Relaxed structures from a DFT study of interstitial Zn at the As core of the 90° Shockley partial in AlAs (F-43m)

They can include metastable forms and reference structures, such as a clean host or a free molecule. Learned potentials proposed many of the starting structures, and made any amorphous part.

The defect in the dipole's cell (Al288As288Zn), relaxed in r2SCAN:
577
Lattice="19.6482 -19.728 0.0167 22.0094 19.728 -0.0284 0 0 16.0645" pbc="T T T"
As 20.449 -16.859 0.037
Al 22.737 -16.016 0.028
As 15.681 -13.577 0.021
As 22.636 -13.557 0.018
Al 18.003 -12.751 0.02
Al 24.92 -12.688 0.006
As 10.988 -10.277 0.014
As 17.981 -10.282 0.013
As 24.904 -10.242 0.004
Al 13.326 -9.457 0.006
Al 20.303 -9.457 0.01
As 20.35 -6.992 0.008
Al 15.717 -6.174 0.006
Al 22.672 -6.158 0.005
Al 29.555 -6.189 0.009
Al 8.634 -6.142 0.012
As 8.561 -3.67 0.013
As 15.84 -3.707 0.002
As 22.808 -3.695 0.003
As 29.619 -3.731 0
Al 3.858 -2.873 0.014
Al 18.202 -2.886 0.006
Al 25.141 -2.856 -0.005
As 18.513 -0.434 0.012
As 38.329 -0.438 -0.005
Al 1.186 0.419 0.048
Al 8.038 0.447 0.025
Al 20.846 0.421 0.001
As 35.471 2.836 0.022
As 21.158 2.871 -0.006
Al 30.619 3.646 0.01
Al 37.806 3.682 0.016
Al 16.665 3.758 -0.01
As 30.636 6.128 -0.006
As 16.732 6.198 -0.009
As 23.619 6.173 -0.008
Al 19.041 6.998 -0.009
Al 25.951 6.994 -0.01
Al 32.98 6.961 -0.015
As 19.071 9.444 -0.01
As 12.159 9.463 -0.015
As 26.002 9.457 -0.008
Al 14.475 10.232 -0.005
Al 21.375 10.275 -0.01
Al 28.33 10.278 -0.006
As 14.461 12.664 0.011
As 21.353 12.727 -0.013
As 28.321 12.747 -0.012
Al 23.656 13.558 -0.012
As 23.569 16.014 -0.015
Al 18.938 16.829 -0.018
Al 31.953 -3.031 0.116
As 3.524 -0.421 0.081
Al 14.043 0.64 0.156
As 32.516 -0.635 0.491
Al 11.51 0.679 1.507
As 34.743 -0.634 1.676
As 12.249 -3.604 1.885
Al 24.346 0.428 1.936
As 10.967 3.012 1.921
As 16.963 -16.912 2.04
Al 19.264 -16.045 2.043
As 19.162 -13.583 2.029
As 26.076 -13.512 2
Al 14.464 -12.806 2.031
Al 21.47 -12.743 2.023
As 14.473 -10.313 2.021
As 21.453 -10.283 2.016
As 28.343 -10.242 1.999
Al 16.806 -9.478 2.023
Al 30.654 -9.472 2.009
Al 9.828 -9.432 2.03
Al 23.76 -9.438 2.015
As 16.857 -7.001 2.024
As 23.807 -6.981 2.011
As 30.65 -7.04 2.019
As 9.847 -6.934 2.022
Al 19.195 -6.178 2.016
Al 26.12 -6.152 2.007
Al 12.193 -6.105 1.967
As 5.07 -3.682 2.029
As 19.327 -3.712 2.018
As 26.238 -3.694 2.006
Al 35.208 -3.055 1.985
Al 14.674 -2.867 1.989
Al 21.671 -2.868 2.002
Al 28.558 -2.882 2.018
As 21.985 -0.415 1.986
As 28.867 -0.427 1.976
Al 17.444 0.422 2.023
As 4.254 2.875 2.012
As 17.723 2.872 2.003
As 24.654 2.879 1.977
Al 34.123 3.592 2.002
Al 20.043 3.706 2.003
Al 27.019 3.692 1.97
Al 6.502 3.772 1.961
Al 13.245 3.846 1.992
As 34.125 6.085 1.991
As 20.16 6.161 2.002
As 27.118 6.16 1.987
As 13.295 6.266 1.998
Al 15.611 7.011 2.006
Al 22.477 6.996 2.002
Al 29.464 6.971 2.004
Al 8.713 7.052 1.958
As 15.62 9.445 2.01
As 22.525 9.454 2.001
As 29.507 9.453 2.001
Al 17.924 10.254 1.998
Al 24.843 10.283 2.001
As 17.9 12.694 1.989
As 24.832 12.746 1.999
Al 20.188 13.543 1.992
Al 27.15 13.578 2
As 20.095 15.987 1.983
Al 22.372 16.84 1.985
As 22.074 19.29 1.989
Al 32.97 -6.328 2.062
As 32.962 -3.92 2.119
Al 7.389 -2.831 2.053
As 7.1 -0.363 2.133
As 15.105 -0.426 2.075
Al 39.365 0.347 2.073
Al 4.692 0.434 2.053
As 31.697 2.829 2.06
Al 31.171 0.411 2.221
As 11.664 -0.393 3.747
Al 11.158 -2.827 3.947
Al 27.688 0.445 3.944
As 20.46 -16.869 4.034
Al 22.746 -16.016 4.032
As 15.613 -13.701 4.03
As 22.638 -13.559 4.026
Al 17.945 -12.816 4.03
Al 24.93 -12.713 4.019
As 10.985 -10.304 4.036
As 17.956 -10.336 4.024
As 24.909 -10.259 4.018
Al 20.28 -9.486 4.021
Al 13.311 -9.447 4.021
Al 27.211 -9.426 4.01
As 20.338 -7.019 4.017
As 27.24 -6.976 4.016
As 13.34 -6.946 4.001
Al 15.695 -6.152 4.026
Al 22.656 -6.169 4.012
Al 29.554 -6.179 4.027
Al 8.688 -6.065 4.035
As 36.371 -3.798 4.001
As 15.791 -3.673 4.034
As 22.786 -3.709 4.006
As 29.63 -3.725 4.032
As 8.714 -3.542 4.038
Al 3.831 -2.884 4.026
Al 18.174 -2.874 4.017
Al 25.108 -2.865 4.001
As 38.118 -0.462 3.954
As 3.527 -0.426 4.016
As 25.374 -0.41 3.97
Al 34.539 0.348 3.989
Al 1.185 0.403 4.006
Al 20.855 0.417 4.005
As 35.248 2.733 4.006
As 14.303 2.889 3.98
As 21.173 2.867 4.002
As 28.134 2.879 4.003
As 7.602 3.033 4.011
Al 37.693 3.516 4.006
Al 16.617 3.705 4.014
Al 23.51 3.705 3.994
Al 9.883 3.845 3.968
As 30.605 6.144 4.032
As 16.714 6.158 4.015
As 23.633 6.168 4.002
As 9.862 6.271 3.964
Al 32.966 6.924 4.019
Al 19.025 6.98 4.012
Al 25.965 6.995 4.001
Al 12.163 7.055 4.008
As 19.06 9.431 4.01
As 12.159 9.481 4.006
As 26.019 9.466 4.005
Al 14.48 10.231 4.03
Al 21.366 10.267 4.009
Al 28.35 10.301 4.011
As 21.34 12.721 4.004
As 28.365 12.789 4.005
Al 16.756 13.498 4
Al 23.644 13.551 4.003
As 23.546 16.005 3.996
Al 18.971 16.896 3.984
Al 31.939 -2.929 4.104
As 18.493 -0.42 4.054
Al 14.008 0.439 4.086
Al 30.522 3.675 4.065
As 14.471 12.655 4.054
As 32.191 -0.472 4.217
Al 7.962 0.643 4.203
Al 10.471 0.664 5.586
Al 39.371 0.33 5.879
As 16.947 -16.93 6.03
Al 19.253 -16.062 6.029
As 19.153 -13.596 6.033
As 26.073 -13.509 6.036
Al 14.452 -12.827 6.031
Al 21.462 -12.755 6.031
As 14.467 -10.331 6.019
As 21.443 -10.292 6.029
As 28.35 -10.24 6.014
Al 16.8 -9.493 6.026
Al 30.66 -9.451 6.026
Al 9.827 -9.44 6.044
Al 23.749 -9.445 6.019
As 16.856 -7.018 6.018
As 23.786 -6.989 6.021
As 30.666 -7.017 6.033
As 9.847 -6.94 6.042
Al 19.191 -6.188 6.02
Al 26.096 -6.159 6.016
Al 12.19 -6.102 6.025
As 5.045 -3.707 6.029
As 19.322 -3.724 6.012
As 26.192 -3.704 6.015
As 12.249 -3.598 6.024
Al 35.293 -3.002 6.047
Al 7.359 -2.857 6.035
Al 21.66 -2.879 6.01
Al 28.502 -2.881 6.018
As 35.483 -0.589 6.02
As 21.963 -0.427 6.002
As 28.695 -0.421 5.961
Al 4.555 0.432 6.043
Al 24.285 0.434 5.988
As 4.237 2.883 6.026
As 17.726 2.862 6.018
As 24.632 2.881 6.012
As 10.973 3.005 5.969
Al 34.113 3.54 6.046
Al 20.048 3.693 6.012
Al 26.984 3.709 6.018
Al 13.285 3.772 6.007
As 34.116 6.047 6.037
As 13.289 6.212 6.004
As 20.166 6.152 6.015
As 27.106 6.172 6.021
Al 8.716 7.049 5.986
Al 15.6 6.998 6.027
Al 22.483 6.986 6.013
Al 29.452 6.976 6.046
As 15.618 9.438 6.039
As 22.525 9.445 6.014
As 29.502 9.456 6.027
Al 17.922 10.255 6.019
Al 24.842 10.272 6.014
As 17.898 12.697 6.018
As 24.822 12.734 6.01
Al 20.188 13.548 6.013
Al 27.138 13.559 6.011
As 20.096 15.993 5.999
Al 22.375 16.845 6.005
As 22.11 19.3 5.99
Al 32.976 -6.236 6.066
As 32.991 -3.801 6.112
Al 14.658 -2.816 6.063
As 6.872 -0.419 6.102
Al 17.342 0.419 6.067
Al 31.001 0.397 6.133
As 31.661 2.803 6.095
Al 6.493 3.776 6.054
As 14.945 -0.357 6.186
Zn 33.83 -0.408 7.719
As 10.22 -0.435 7.762
As 20.44 -16.87 8.041
Al 22.727 -16.027 8.049
As 15.668 -13.597 8.043
As 22.629 -13.569 8.038
Al 17.992 -12.764 8.042
Al 24.91 -12.7 8.033
As 17.97 -10.296 8.039
As 24.886 -10.257 8.029
Al 13.316 -9.477 8.03
Al 20.291 -9.467 8.036
Al 27.191 -9.452 8.021
As 13.367 -6.991 8.008
As 20.331 -7.003 8.034
As 27.194 -7.016 8.025
Al 15.713 -6.179 8.028
Al 22.65 -6.167 8.029
Al 29.5 -6.246 8.034
As 29.51 -3.821 8.029
As 15.843 -3.714 8.022
As 22.764 -3.707 8.027
Al 3.856 -2.872 8.05
Al 18.203 -2.887 8.027
Al 25.083 -2.864 8.018
Al 10.86 -2.837 7.951
As 38.551 -0.455 8.049
As 18.545 -0.44 8.012
As 25.339 -0.41 8.015
Al 1.193 0.411 8.041
Al 20.864 0.416 8.008
Al 27.661 0.434 7.987
As 35.463 2.771 8.02
As 7.632 2.898 8.031
As 21.17 2.866 8.024
As 28.121 2.867 8.038
As 14.405 3.026 8.025
Al 23.501 3.707 8.027
Al 37.789 3.665 8.008
Al 9.868 3.821 7.997
Al 16.691 3.773 8.03
As 16.755 6.21 8.032
As 23.623 6.166 8.027
As 9.856 6.253 7.989
Al 32.96 6.921 8.043
Al 12.163 7.03 8.013
Al 19.056 7.009 8.026
Al 25.953 6.987 8.035
As 12.163 9.464 8.008
As 19.079 9.455 8.027
As 25.999 9.45 8.029
Al 14.468 10.263 8.041
Al 21.382 10.28 8.024
Al 28.327 10.267 8.039
As 21.354 12.733 8.022
As 28.312 12.736 8.027
Al 16.761 13.493 8.04
Al 23.657 13.562 8.021
As 23.565 16.019 8.015
Al 18.971 16.81 8.029
As 10.981 -10.307 8.055
Al 8.622 -6.156 8.053
As 36.362 -3.807 8.08
As 8.543 -3.691 8.06
Al 31.791 -3.048 8.107
As 3.55 -0.415 8.092
Al 7.951 0.437 8.118
Al 36.289 0.386 8.134
Al 30.515 3.639 8.104
As 30.605 6.119 8.065
As 14.453 12.704 8.068
As 31.615 -0.64 8.224
Al 13.975 0.63 8.292
Al 11.667 0.637 9.422
As 12.272 -3.604 9.899
As 26.069 -13.508 10.026
Al 21.481 -12.742 10.049
As 14.472 -10.313 10.046
As 21.449 -10.283 10.044
As 28.347 -10.241 10.024
Al 16.806 -9.476 10.049
Al 30.666 -9.475 10.032
Al 23.752 -9.447 10.042
As 23.779 -6.992 10.039
As 30.668 -7.046 10.026
Al 19.188 -6.178 10.046
Al 26.088 -6.175 10.034
Al 12.199 -6.098 9.987
As 26.165 -3.719 10.03
Al 21.652 -2.872 10.04
Al 28.471 -2.912 10.029
Al 14.707 -2.837 10.015
As 34.927 -0.483 10.001
As 21.927 -0.418 10.045
As 28.664 -0.445 10.015
Al 24.256 0.436 10.029
As 4.23 2.871 10.039
As 17.757 2.865 10.034
As 24.636 2.88 10.044
As 10.968 2.955 9.969
Al 34.211 3.511 10.044
Al 20.06 3.704 10.038
Al 6.477 3.777 10.013
Al 13.232 3.828 10.002
As 34.14 6.03 10.033
As 20.174 6.16 10.034
As 27.111 6.163 10.049
As 13.297 6.257 10.032
Al 15.608 7.015 10.035
Al 22.485 6.997 10.036
Al 8.71 7.053 9.995
As 29.509 9.445 10.049
As 15.622 9.453 10.041
As 22.53 9.455 10.034
Al 17.928 10.256 10.04
Al 24.845 10.287 10.036
As 17.909 12.697 10.047
As 24.832 12.75 10.033
Al 20.199 13.541 10.037
Al 27.148 13.584 10.037
As 20.115 15.991 10.042
Al 22.393 16.839 10.032
As 16.991 -16.865 10.055
Al 19.297 -16.029 10.056
As 19.176 -13.569 10.05
Al 14.466 -12.804 10.055
Al 9.828 -9.431 10.064
As 16.852 -7 10.051
As 9.852 -6.932 10.055
Al 32.954 -6.194 10.092
As 5.066 -3.678 10.065
As 19.313 -3.713 10.05
As 32.934 -3.741 10.148
Al 35.233 -2.892 10.055
Al 7.381 -2.808 10.098
As 15.267 -0.436 10.083
Al 4.687 0.432 10.103
Al 17.536 0.407 10.056
Al 39.51 0.426 10.076
As 31.738 2.749 10.102
Al 27.001 3.696 10.061
Al 29.463 6.958 10.077
As 22.167 19.3 10.052
As 7.062 -0.352 10.231
Al 30.973 0.386 10.326
As 11.807 -0.406 11.702
Al 36.032 0.424 11.931
As 24.89 -10.278 12.048
Al 27.191 -9.467 12.036
Al 13.317 -9.437 12.047
As 27.193 -7.033 12.039
As 13.344 -6.94 12.027
Al 29.512 -6.308 12.032
Al 22.656 -6.165 12.049
As 29.507 -3.895 12.006
As 22.77 -3.707 12.049
Al 25.088 -2.876 12.043
Al 11.204 -2.784 11.959
As 25.325 -0.42 12.05
As 38.36 -0.42 12.047
Al 14.088 0.404 12.037
Al 27.63 0.417 11.998
As 35.502 2.849 12.045
As 14.318 2.874 11.988
As 7.565 3.022 12.037
Al 16.618 3.7 12.025
Al 23.501 3.716 12.049
Al 37.825 3.697 12.035
Al 9.85 3.828 11.981
As 16.72 6.153 12.036
As 23.63 6.177 12.045
As 9.859 6.265 11.992
Al 32.987 6.925 12.039
Al 19.028 6.975 12.039
Al 25.959 7.01 12.047
Al 12.157 7.056 12.03
As 19.067 9.424 12.042
As 12.159 9.486 12.038
As 26.021 9.479 12.042
Al 14.474 10.256 12.043
Al 21.37 10.266 12.042
Al 28.353 10.316 12.045
As 21.35 12.72 12.044
As 28.375 12.803 12.037
Al 16.754 13.523 12.044
Al 23.651 13.553 12.041
As 23.556 16.009 12.043
Al 18.952 16.846 12.035
As 20.457 -16.856 12.074
Al 22.747 -16.02 12.071
As 15.692 -13.569 12.061
As 22.636 -13.564 12.059
Al 18.012 -12.747 12.06
Al 24.926 -12.725 12.051
As 10.992 -10.303 12.062
As 17.984 -10.284 12.056
Al 20.302 -9.461 12.054
As 20.34 -6.999 12.052
Al 15.7 -6.15 12.059
Al 8.697 -6.033 12.062
As 36.34 -3.76 12.057
As 15.8 -3.676 12.067
As 8.738 -3.511 12.069
Al 3.839 -2.877 12.068
Al 18.181 -2.871 12.06
As 3.542 -0.419 12.085
As 18.533 -0.423 12.117
Al 1.222 0.426 12.083
Al 20.867 0.42 12.084
As 28.183 2.841 12.063
As 21.173 2.87 12.052
Al 30.623 3.59 12.122
As 30.638 6.086 12.085
As 14.463 12.692 12.055
Al 31.737 -3.019 12.177
Al 8.077 0.631 12.304
As 31.212 -0.608 12.672
Al 10.406 0.651 13.375
As 28.926 -0.597 13.813
As 34.952 -0.449 13.91
As 28.346 -10.244 14.047
As 26.178 -3.742 14.047
As 12.256 -3.603 14.049
Al 28.498 -3.014 14.014
Al 35.185 -2.918 14.036
As 17.712 2.865 14.047
As 10.978 2.976 13.96
Al 20.036 3.697 14.05
Al 27.007 3.708 14.039
Al 13.253 3.775 13.978
As 13.29 6.215 14.025
As 20.159 6.153 14.049
Al 8.714 7.046 14.009
Al 15.598 6.998 14.037
Al 22.474 6.991 14.048
As 15.617 9.438 14.047
As 22.525 9.448 14.048
Al 17.923 10.249 14.044
Al 24.84 10.278 14.047
As 17.905 12.693 14.039
As 24.828 12.737 14.045
Al 20.192 13.548 14.046
Al 27.143 13.566 14.039
As 20.101 16.004 14.042
Al 22.383 16.849 14.048
As 16.983 -16.858 14.088
Al 19.294 -16.028 14.087
As 19.175 -13.567 14.074
As 26.069 -13.506 14.075
Al 14.516 -12.744 14.07
Al 21.482 -12.742 14.07
As 14.495 -10.268 14.056
As 21.451 -10.282 14.064
Al 16.828 -9.457 14.065
Al 30.658 -9.463 14.064
Al 9.83 -9.427 14.065
Al 23.755 -9.449 14.056
As 16.87 -6.99 14.058
As 23.785 -6.996 14.057
As 30.658 -7.03 14.065
As 9.851 -6.93 14.065
Al 32.971 -6.267 14.085
Al 19.205 -6.172 14.063
Al 26.097 -6.192 14.052
Al 12.196 -6.099 14.053
As 32.95 -3.834 14.114
As 5.054 -3.705 14.062
As 19.332 -3.711 14.061
Al 21.673 -2.871 14.065
Al 7.359 -2.828 14.06
Al 14.658 -2.839 14.092
As 21.982 -0.42 14.084
Al 4.563 0.428 14.123
Al 17.364 0.422 14.102
Al 24.306 0.44 14.072
Al 39.429 0.42 14.064
As 31.957 2.824 14.134
As 4.232 2.881 14.073
As 24.646 2.888 14.054
Al 34.302 3.68 14.068
Al 6.488 3.779 14.064
As 34.199 6.149 14.05
As 27.114 6.172 14.051
Al 29.464 6.977 14.061
As 29.508 9.458 14.05
As 22.121 19.31 14.056
As 6.846 -0.415 14.159
As 14.972 -0.378 14.18
Al 32.685 0.439 14.323
As 10.388 -0.39 15.706
Al 36.017 0.407 15.93
As 13.368 -6.974 16.049
As 36.332 -3.792 16.023
Al 10.884 -2.822 15.978
As 25.551 -0.408 15.996
Al 27.954 0.425 15.962
As 7.649 2.899 16.044
As 28.218 2.872 16.013
As 14.342 3.034 16.041
Al 9.879 3.825 15.958
As 9.858 6.254 16.015
Al 12.163 7.03 16.034
Al 16.753 13.493 16.04
Al 27.211 -9.428 16.056
As 27.24 -6.98 16.062
Al 23.494 3.716 16.052
